{"compound": "GaCo3Hf2", "space_group": "R-3m", "method": "MACE-MPA-0 (machine-learned potential)", "lowest zone-center optical phonon frequency (negative if imaginary) [1/cm]": 62.80}
{"compound": "cubic dimagnesium germanide", "method": "DFT-PBEsol", "atomic volume [Å³ per atom]": 21.5}
{"compound": "TaNb2Mo3", "space_group": "I4/mmm", "system": "I4/mmm order with 67% unlike pairs", "method": "N12", "remark": "doubtful: it includes the strain energy of another functional's geometry", "relative energy vs. P4/mmm ordering [meV atom⁻¹]": 0.587}
{"compound": "hexagonal ditungsten trinitride", "system": "under 1.5 GPa", "method": "HSE03", "mean density of states in a window of roughly ±0.2 eV centred on E_F [states/eV per atom]": 0.297}
{"compound": "CoInMgCl6", "space_group": "P312", "method": "DFT-PBEsol", "effective mass of electrons [m0]": 1.67}
{"compound": "VS", "space_group": "P63mc", "system": "spins up-up-down-down", "method": "hybrid DFT (HSE06)", "maximum local spin moment [μB]": 2.517}
{"compound": "CdBe4S5", "space_group": "P3m1", "method": "DFT (r2SCAN)", "atomic volume [Å³ per atom]": 16.4}
{"compound": "TlNO2", "space_group": "P3121", "system": "-2.4% biaxial strain in the (0001) plane", "method": "SG4", "effective mass of electrons [m0]": 0.94}